Computed values

DFT (r2SCAN) run on CaMg2V2O8 (space group R3m) (remark: doubtful: the cell and its end members may not have kept one structure) finished: mixing energy relative to Ca3V2O8 and Mg3V2O8 in the R-3m structure = 65.95 meV/atom
r2SCAN+D3(BJ)-ATM run on rhombohedral La3O6Sc (space group No. 148), neutral Sc vacancy (site 2 of 2), 40-atom supercell finished: total magnetization of the cell = 3 μ_B, largest local magnetic moment (spin contribution) = 0.160 μ_B
DFT-PBEsol run on hexagonal YZr3 (space group No. 194), (0001) facet, 10.4 Å thick layer finished: work function φ = 3.8 eV
MS-PBEl run on Ti8AlSb2 (space group C2/m) (remark: doubtful: it includes the strain energy of another functional's geometry) finished: formation energy per atom = -0.3 eV/atom
r2SCAN+SOC run on Zr6Ga2Al (space group P-62m), (10-10) surface, 6.5 Å film finished: calculated band-gap energy = 0.0 eV
r2SCAN+rVV10 run on Cd3Hg2S3Se2 (space group C2) finished: conduction-band effective mass = 0.07 m_0
DFT (r2SCAN) run on trigonal Co7Fe5 (space group No. 156), Ir-on-Co substitution (site 7 of 7), doped with 14.3% iridium (remark: doubtful: the result may owe much to the strain of another method's geometry) finished: total magnetization of the cell = 23.77 μ_B, largest local magnetic moment (spin contribution) = 2.758 μ_B
AM05 run on AlB2-type zirconium diboride, Fe-on-Zr substitution, 1 of 8 replaced finished: DOS near EF (about ±0.4 eV) = 0.192 states/eV per atom, electron spin polarization in an energy window around EF = -6.86 %, total magnetization of the cell = 3.162 μ_B, largest local magnetic moment (spin contribution) = 2.708 μ_B
vdW-DF run on tetragonal BiO2Y2 (space group No. 139), Pd-on-Bi substitution, 1 of 5 replaced (remark: doubtful: it includes the strain energy of another functional's geometry) finished: substitution energy E_sub = 0.6 eV
DFT-PBEsol run on YTiO3 (space group R3c) finished: incompressibility = 165 GPa; vs expt.: YTiO3 (GdFeO3-type perovskite, Pnma): bulk modulus 163 GPa (isothermal, from high-pressure compression)
DFT (r2SCAN) run on tetragonal CoFe5Ni4 (space group No. 83), (101) facet, 8.9 Å thick layer finished: DOS near EF (about ±0.2 eV) = 0.704 states/eV per atom, electron spin polarization in an energy window around EF = -59.20 %, largest local magnetic moment (spin contribution) = 3.211 μ_B
hybrid DFT (HSE06) run on monoclinic Cu2La3Zn7 (space group No. 12), (100) facet, 8.8 Å thick layer finished: calculated band-gap energy = 0.0 eV
DFT-PBEsol run on orthorhombic ordered Ba0.5Ca0.5O (space group No. 62), (010) facet, 5.5 Å thick layer finished: surface energy = 0.9 J/m^2
DFT (r2SCAN) run on monoclinic Hf2Mo3Si4 (space group No. 14), (010) facet, 6.7 Å thick layer finished: surface energy = 2.4 J/m^2
PBEsol+DMFT run on monoclinic Fe4GaZn (space group No. 12) finished: max. long-lived d moment (PM state) = 1.761 μ_B, max. instantaneous d moment = 2.298 μ_B
r2SCAN+SOC run on YB4 (space group P4/mbm), P substituting for B (site 1 of 3), 1 in 32 finished: substitution energy E_sub = 3.6 eV
hybrid DFT (HSE06) run on ScZr5N6 (space group C2/m) finished: DOS near EF (about ±0.4 eV) = 0.254 states/eV per atom
DFT-PBEsol run on hexagonal AuGaN2Zr4 (space group No. 187), (11-20) facet, 4.9 Å thick layer finished: work function φ = 3.4 eV
DFT-PBEsol run on tetragonal NbRu4Y3 (space group No. 123) finished: DOS near EF (about ±0.2 eV) = 0.447 states/eV per atom, polycrystalline shear modulus in the Voigt-Reuss-Hill approximation = 60.76 GPa, Young's modulus (Voigt–Reuss–Hill average) = 160.5 GPa, C11 = 272.2 GPa, C12 = 94.55 GPa, C13 = 93.24 GPa
DFT-PBEsol run on perovskite LaNiO3 (space group No. 167) finished: a-axis length = 5.408 Å, c-axis lattice parameter = 12.94 Å; vs expt.: a = 5.452, c = 13.157 Å (rhombohedral perovskite)
DFT (r2SCAN) run on monoclinic Ca2Pd6Sb (space group No. 12), Co-on-Pd substitution (10-fold site), 1 of 24 replaced finished: a-axis length = 9.835 Å, b = 5.696 Å, c-axis lattice parameter = 6.278 Å, mean dopant–neighbour distance over the 10 closest atoms = 2.778 Å, relative change in volume per atom = -0.427 %
BEEF-vdW run on hexagonal PtSi3Y2 (space group No. 191), Zr-on-Y substitution (next to 12 Si), 1 of 8 replaced finished: DOS near EF (about ±0.4 eV) = 0.336 states/eV per atom
rVV10 run on monoclinic ordered Zr0.5Ti0.5Te2 (space group No. 10), Li-on-Ti substitution, 1 of 4 replaced finished: substitution energy E_sub = 1.3 eV
hybrid DFT (HSE06) run on orthorhombic As3Ga6PSb2 (space group No. 21), neutral Sb vacancy, 24-atom supercell (remark: doubtful) finished: total magnetization of the cell = 0.500 μ_B, largest local magnetic moment (spin contribution) = 0.089 μ_B
hybrid DFT (HSE06) run on trigonal GeIn2STe2 (space group No. 156), (11-20) facet, 6.2 Å thick layer (remark: doubtful: it includes the strain energy of another functional's geometry) finished: surface energy = 0.1 J/m^2
DFT (r2SCAN) run on rhombohedral AlCo2Ni (space group No. 160), (11-20) facet, 3.8 Å thick layer (remark: doubtful) finished: work function φ = 4.3 eV
hybrid DFT (HSE06) run on monoclinic CSi4Sn (space group No. 8), neutral Sn vacancy (next to 4 Si), 36-atom supercell finished: DOS near EF (about ±0.4 eV) = 0.181 states/eV per atom
r2SCAN+SOC run on monoclinic Ga2La2Ni3 (space group No. 11) finished: DOS near EF (about ±0.4 eV) = 0.654 states/eV per atom
hybrid DFT (HSE06) run on hexagonal ordered Cs0.5Rb0.5YSe2 (space group No. 187), (11-20) facet, 6.3 Å thick layer finished: VBM depth below vacuum = 4.4 eV
DFT (LDA) run on hexagonal Ag4Mg6Y (space group No. 187), neutral Mg vacancy (4-fold site), 33-atom simulation cell, with respect to the elemental phases (remark: doubtful: it includes the strain energy of another functional's geometry) finished: formation energy = 1.5 eV
optB88-vdW run on orthorhombic copper germanate, Se-on-Ge substitution, doped with 25% selenium (remark: not the ground state) finished: total magnetization of the cell = 0.007 μ_B, largest local magnetic moment (spin contribution) = 0.001 μ_B
DFT-PBEsol run on triclinic GaIn5P2Sb4 (space group No. 1), Sn-on-In substitution (site 3 of 5), 1 of 10 replaced finished: substitution energy E_sub = 0.5 eV